| Crystal | Symmetry | Method | Doping-optimised n-type power factor along the most favourable axis at 600 K for a 10 fs scattering time [μW/(cm K²)] | p-type PF_max (best axis, 600 K, τ = 10 fs) [μW/(cm K²)] | n-type conductivity mass at 600 K and a doping level of 10²⁰ cm⁻³ [m0] | Hole conductivity effective mass m*_c (p = 10²⁰ cm⁻³, T = 600 K) [m0] | two-signed Seebeck coefficient at 600 K [uV/K] |
|---|---|---|---|---|---|---|---|
| BiPbCs | Imm2 | r2SCAN meta-GGA | 98.1 | 95.2 | 0.38 | 0.62 | 413 |